1. orthorhombic MoRh2Ir intermetallic (No. 40): r2SCAN meta-GGA ε_2 at 3 eV excluding the intraband (Drude) term 39, ε_2 at 5 eV excluding the intraband (Drude) term 9.4
2. orthorhombic ordered CaGa1.5Al0.5 (No. 69): r2SCAN meta-GGA average atomic basin volume of calcium from Bader analysis 15.2 Å3, average atomic basin volume of gallium from Bader analysis 30.2 Å3, average atomic basin volume of aluminum from Bader analysis 18.2 Å3